Simulation summary

mBJ gives Al substituting for Ti (site 1 of 2) in Ti5SiN8 (I-4) (1 in 10) a net spin moment of the cell of 1 μB and a largest spin moment on one atom of 0.091 μB.
PW91 gives neutral $\mathrm{Nb_{Li}}$ in ferroelectric LN (supercell of 40 atoms) a net spin moment of the cell of 1.992 μB and a largest spin moment on one atom of 0.737 μB.